Simulation summary

InTa$_{7}$O$_{19}$ in P-6c2 was studied in HSE06, where its calculated min. direct gap equals 3.70 eV, its calculated band gap with SOC equals 3.61 eV, its calculated density equals 8.47 g cm⁻³ and its formation energy with respect to competing phases equals 34 meV per atom. Within PBE, BeMnSiO4 in I-4 is found to have a maximum on-site magnetic moment of 4.05 μ_B, a magnetization of 0.00 T and an energy of the lowest non-ferromagnetic order relative to the ferromagnetic state of -14.2 meV per magnetic atom. Mn$_{3}$FeSb$_{4}$ in Cmce was studied in PBE with spin-orbit coupling in second variation, where its magnetocrystalline anisotropy constant K (PBE) equals 0.02 MJ/m³, its magnetocrystalline anisotropy energy per magnetic atom (PBE) equals 0.004 meV and its GGA-PBE orbital moment μ$_{L}$ of the atom with the largest local moment equals 0.047 μ_B. Na2VIO7 in P-1 was studied in r2SCAN+U, where its calculated density equals 4.09 g cm⁻³. Within diffusion Monte Carlo on cohesion (with LDA's fixed nodes), Ba$_{2}$SbAs in P2$_{1}$2$_{1}$2$_{1}$ is found to have a DMC cohesive energy of 3.56 eV atom⁻¹. Within r2SCAN, Th$_{4}$CN$_{3}$ in Pm-3m is found to have a cell volume per atom of 17.8 Å³/atom. Na$_{2}$CoO$_{3}$ in Fddd was studied in r2SCAN+U, where its maximum on-site magnetic moment equals 1.05 μ_B, its magnetization equals 0.00 T and its energy of the lowest non-ferromagnetic order relative to the ferromagnetic state equals -15 meV per magnetic atom. Ba$_{4}$GeSiO$_{4}$ in Pmn2$_{1}$ was studied in r2SCAN, where its bulk modulus K equals 42 GPa. Within PBE, LiSc$_{6}$Mg in P-6m2 is found to have an E$_{f}$ of 0.10 eV atom⁻¹. Cs$_{2}$Cr$_{3}$Se$_{4}$ in Fmm2 was studied in PBE, where its calculated density equals 4.42 g cm⁻³ and its crystal binding energy relative to isolated atoms equals 3.38 eV atom⁻¹. Within r2SCAN+rVV10, RbPaSe$_{3}$ in Pm-3m is found to have a calculated density of 5.60 g cm⁻³, a formation energy with respect to competing phases of -21 meV per atom and a crystal binding energy relative to isolated atoms of 4.71 eV atom⁻¹. Na$_{2}$LiDyCl$_{6}$ in R3 was studied in r2SCAN+rVV10, where its calculated density equals 2.90 g cm⁻³ and its formation energy with respect to competing phases equals 16 meV per atom. BaPdSi$_{2}$O$_{6}$ in I4/mmm was studied in r2SCAN+rVV10, where its rigidity modulus equals 28.9 GPa and its E equals 78.2 GPa. Within PBE, FeAu$_{3}$Zn$_{2}$ in P-3m1 is found to have an E$_{f}$ of -0.08 eV atom⁻¹. Within r2SCAN, IrIn$_{3}$ in Pnma is found to have a cell volume per atom of 20.9 Å³/atom. Rb$_{2}$PtAs$_{2}$ in Cmcm was studied in HSE06 with spin-orbit coupling, where its offset of the smallest direct gap above the band gap from the HSE06 hybrid functional with spin-orbit interaction equals 0.02 eV.